Simulation summary

In vacancy near the Al2O3/As-terminated In0.5Ga0.5As(001) interface, 5.4 Å into In0.5Ga0.5As from interface 2, lower As-terminated (001) In0.5Ga0.5As against Al2O3, site bonded to 4 As
functional: TASK
remark: one site in one model; a metastable level in HSE06; the defect moves or rebonds away from this site; the same calculation in HSE06 missed its lab check
E_t − E_v (+1/0), In0.5Ga0.5As: 0.24 eV

an In vacancy near the interface of pseudomorphic In0.5Ga0.5As on InP(001), 5.1 Å into the In0.5Ga0.5As from interface 1, at a site bonded to 4 As
functional: HSE06
remark: one site in one model; a metastable level; the defect moves or rebonds away from this site; this method missed its lab check
E_t − E_v (+3/+2), In0.5Ga0.5As: 0.28 eV
E_CBM(In0.5Ga0.5As) − ε(+3/+2): 0.24 eV
E_t − E_v (+3/+2), InP: 0.74 eV
E_CBM(InP) − ε(+3/+2): 0.58 eV
E_t − E_v (0/-1), In0.5Ga0.5As: 0.31 eV
E_CBM(In0.5Ga0.5As) − ε(0/-1): 0.21 eV